DFT results

crystal, symmetry, case, theory, remark, result
Nb2TaCN2, Imm2, -, PET-OMat-S (machine-learned potential), -, GH 147.3 GPa; Young's modulus (Voigt–Reuss–Hill average) 378.0 GPa; Poisson's ratio (Voigt–Reuss–Hill average) 0.283; polycrystalline longitudinal elastic wave velocity vl 6.961 km s⁻¹; aggregate shear-wave velocity VS 3.826 km s⁻¹; θD from elastic constants 567.7 K
RbSb2S4, P-1, -, PET-MAD-S 1.6+D3(BJ) (machine-learned potential), doubtful: it relaxed to a cell whose proportions differ from the given one's by over 8%, volume per atom 26.8 Å³ per atom
Ca2Mg4AsBi3, P3m1, "In_Mg center (site 3 of 4), x_In = 8.33%", DFT-PBEsol, doubtful, net spin magnetic moment per cell 0.334 μB; maximum spin magnetic moment on a single atom 0.052 μB
NbSiC2, P3m1, "Ta_Nb center (site 2 of 2), site fraction 1/8", DFT (LDA), doubtful: it includes the strain energy of another functional's geometry, substitution energy E_sub -0.29 eV